DFT results

crystal; system; functional; remark; energy of adsorption, negative when adsorption is favorable [eV]
SiH3(NMe2) adsorbed on bare β-Si3N4(0001); intact molecule, surface coverage 0.67 nm^-2; HSE06-D3//r2SCAN+rVV10; "not checked against measurements; the surface is metastable, as it has a lower form; at best metastable, as a reacted form is lower in r2SCAN+rVV10"; -2.40